First-principles data

## Cu2CdSiS2Te2 in C2
DFT-HSE06 results
frequency of the highest optical mode at Γ in the computed cell: 485.3 cm-1

## Na2HOCl in P2_1/m
DFT-PBEsol results
frequency of the highest optical mode at Γ in the computed cell: 3625 cm-1